Computed values

We ran transition-state theory on rev-vdW-DF2//r2SCAN+rVV10 on the reaction PH3(g) → PH2* + H* (dissociative adsorption) at the two atoms of one dimer (bare Si and bare Si) on otherwise H-passivated Si(001)-2×1 surface (slab model with a 2.36 nm² lateral cell) (remark: r2SCAN+rVV10 missed its lab check on barriers) and found that its log10 of the rate constant of crossing the barrier in s⁻¹ (from the adsorbed state, 1000 °C) is 10.5. When an otherwise bare InP(110) slab with adsorbed InMe3 (adsorbed without dissociation, 0.68/nm²) is calculated with ωB97M-V//r2SCAN+rVV10 (remark: the same calculation in r2SCAN+rVV10 missed its lab check; partly dissociated, with a bond stretched by over 18%; at best metastable, as a reacted form is lower in r2SCAN+rVV10), the adsorption energy (negative if bound) is -1.44 eV. When an In atom (with a share of the trapped electrons; neighbours O at 2.08, 2.18, 2.21 and 2.27 Å; nearest metal Zn at 3.02 Å; 1.75 Å from the defect) at an O vacancy (charge 0; the missing O was bonded to 3 In; nearest metals In at 1.7 Å, In at 1.8 Å, In at 2.1 Å, Zn at 3.1 Å and In at 3.2 Å) in a-InGaZnO4 is calculated with r2SCAN (remark: such values missed their lab check, which had only other elements; a learned potential made the glass), the quadrupole coupling C_Q of ¹¹⁵In is 348 MHz and the field-gradient asymmetry η is 0.69. We ran r2SCAN on a near-interface H_i at the GaN(0001)/Al2O3 interface (1.3 Å into GaN, measured from its Ga-face (0001) junction with Al2O3 (interface 1), N coordination 1 at defect charge +1, Ga coordination 1 at defect charge -1) (remark: one site in one model; a metastable level in HSE06; the H stays a proton, with its electrons on the stack's own atoms; its depth differs with its charge; the same calculation in HSE06 missed its lab check) and found that its transition level above valence band of GaN (0/-1) is 1.50 eV. We ran HSE06 on free-standing 1T-PtSe2 monolayer with F at the Se site and found that its most stable charge with Fermi level in mid gap is 0.00 e, its highest stable charge is 1 e and its lowest stable charge is -1 e. When gaseous Ta(NH2)4⁻ (anion of: tetraamidotantalum) is calculated with ωB97M-V//ωB97X-D3(BJ) (remark: the ion is at best metastable), the ground-state spin multiplicity is 1. We ran transition-state theory on r2SCAN+rVV10 on the reaction O-[C5H10F3Si]* + Ru(EtCp)2 → O-Ru(EtCp)* + [C5H10F3Si]EtCp (Ru(EtCp)2 = bis(ethylcyclopentadienyl)ruthenium) at a full inhibitor layer of (dimethylamino)dimethyl(3,3,3-trifluoropropyl)silane (bound by SiMe2(C2H4CF3)(NMe2) + H* → SiC5H10F3* + C2H7N; 0.7 per nm²) on SiOCH model surface of methylated a-SiO2 (2.8 Si-CH3/nm², 1.4 OH/nm²) (1.45 nm² supercell, gas pressure 10 Pa) (remark: not checked against measurements; a higher saddle may lie on the way; from a constrained structure, not a true saddle; one patch of a glass that a learned potential made; the slab may have a lower form; with estimated vibrations) and found that its log10 of the net rate per site in s⁻¹, ignoring competing reactions (150 °C) is -39.5, its log10 of the net rate per site in s⁻¹, ignoring competing reactions (250 °C) is -31.1 and its log10 of the net rate per site in s⁻¹, ignoring competing reactions (350 °C) is -25.5. When the first intermediate in the aqueous cleavage of the Si-H bond of Si(OSiH3)3-H (a cluster model of silicon's native oxide) by H2F3⁻ (3 further explicit waters, etchant at 1 mol/L, associative path; at this point: adduct) is calculated with ωB97M-V/SMD//B3LYP-D4, the Si-H Wiberg bond order (bond to the leaving group) is 0.82, the intrinsic atomic orbital charge on the central Si is 1.64 e, the intrinsic atomic orbital charge on the leaving H is -0.22 e and the Si-F Wiberg bond order (new bond) is 0.43.